DFT results

Lead incorporated on the indium sublattice (Pb_In) in orthorhombic AlInZnZr in Pmmm, No. 47 (1 out of 8) was studied in BEEF-vdW (remark: doubtful: it includes the strain energy of another functional's geometry), where its energy of substitution equals 1.0 eV.
Nitrogen incorporated on the sulfur sublattice (N_S) (site 2 of 3) in γ-lithium thiophosphate (1 out of 16) was studied in DFT-PBEsol, where its energy of substitution equals 2.1 eV.
Within DFT-PBEsol, rhombohedral InMg2SbO6 in R3, No. 146 is found to have a low-frequency dielectric constant of 11.
Within DFT-PBEsol, the (100) surface of Rb2SrSn2Se4 in C2/m (7.9 Å film) is found to have a computed electronic band gap of 1.4 eV.
The neutral silver self-interstitial (Ag_i) in tetragonal Zn3AgAu12 in P4/mmm, No. 123 (32-atom cell, chemical potentials of the pure elements) was studied in PET-MAD-S 1.6 (machine-learned potential), where its formation energy equals 2.1 eV.
Within DFT (LDA), USb in Pm-3m is found to have a total magnetic moment per atom of 1.3 μ_B/atom.
Within BLYP+D3(BJ), a two-dimensional (2D) nanosheet of In6TeS2Se3 (remark: doubtful) is found to have an ionization potential of 5.4 eV.
The (11-20) surface of MoRu4Co in P-6m2 (8.1 Å film) was studied in r²SCAN+rVV10, where its total magnetic moment per atom equals 0.5 μ_B/atom.
Within MS1, a (101)-oriented slab of SnGaMg4 (approximately 11 Å thick, {111} in cubic notation, with cadmium replacing the outermost magnesium) is found to have a WF of 4.3 eV.
Within DFT-PBEsol, aluminum incorporated on the gallium sublattice (Al_Ga) in cubic GaZnTi6 in Pm-3, No. 200 (1 out of 4) is found to have an energy of substitution of 0.5 eV.
Within v2-sregTM, the (100) surface of BaCo2Si2 in I4/mmm (7.8 Å film) is found to have a WF of 2.8 eV.
Within r²SCAN+rVV10, manganese incorporated on the titanium sublattice (Mn_Ti) in tetragonal AuVTi2 in P4_2/mmc, No. 131 (1 out of 16) (remark: doubtful: it includes the strain energy of another functional's geometry) is found to have an energy of substitution of 0.1 eV.